Calculations on CaMgO4 (space group P-1, No. 2) (P-1 chemical order, 58% hetero-pairs) with TM (remark: doubtful) yield a CBM effective mass of 1.73 mₑ. Calculations on Pb2GeO4 (space group Pnma) with SCAN (remark: doubtful) yield a CBM effective mass of 0.77 mₑ. Calculations on ScGaBr6 (space group Fm-3m, No. 225) with mTASK yield a CBM effective mass of 0.43 mₑ. With SG4, we obtain for LiAg2TaSe4 (space group I-4, No. 82) (uniaxially strained by -3% along [100]) (remark: doubtful) a CBM effective mass of 0.75 mₑ. With TM, we obtain for MgCN2 (space group R-3m, No. 166) (ε = -3% along [0001], all other strain components zero) a CBM effective mass of 0.97 mₑ. Calculations on K4Na2SbBi (space group P-6m2, No. 187) with WC (remark: doubtful: the gap is so narrow that the bands may be inverted) yield a CBM effective mass of 0.07 mₑ. Calculations on Ca2TiO4 (space group P4_122, No. 91) with N12 yield a CBM effective mass of 1.63 mₑ. With r2SCAN-L, we obtain for Mg2RuH6 (space group Fm-3m, No. 225) (at 6 gigapascals) a CBM effective mass of 0.75 mₑ. With rev-vdW-DF2, we obtain for HP1-SiS2 (shear strain of +1.2% between the [010] and [100] directions) a CBM effective mass of 0.56 mₑ. With DFT-LDA, we obtain for AlO (space group P4_12_12, No. 92) (cell parameters taken from GaO) a CBM effective mass of 1.13 mₑ. With hybrid DFT (HSE06), we obtain for WInO4 (space group P-3m1, No. 164) a CBM effective mass of 1.78 mₑ. Calculations on C17H15NO4 (space group P1, No. 1) with r2SCAN+D3(BJ) yield a CBM effective mass of 4.52 mₑ. Calculations on SbOBr (space group P4/nmm) with r2SCAN+D3(BJ) yield a CBM effective mass of 0.36 mₑ. With rev-vdW-DF2, we obtain for C5N4 (space group R3c, No. 161) (at 1 gigapascals) a CBM effective mass of 1.95 mₑ. With hybrid DFT (HSE06), we obtain for wolframite-type GaTaO4 (space group P2/c) (+2% biaxial strain in the (010) plane, other dimensions held) a CBM effective mass of 0.86 mₑ. With mTASK, we obtain for C2H6Hg (space group P2_1/c, No. 14) a CBM effective mass of 0.87 mₑ.